{"formula": "orthorhombic LuBiO3", "sg": "Pnma, No. 62", "xc": "PBEsol", "wavenumber of the lowest-lying optical phonon at the Brillouin zone centre (negative if imaginary) [cm⁻¹]": 58.76}
{"formula": "rhombohedral ordered InP0.75As0.25(11-20)", "sg": "R3m, No. 160", "case": "8.4-Å-thick slab", "xc": "HSE06", "electron affinity [eV]": 3.73}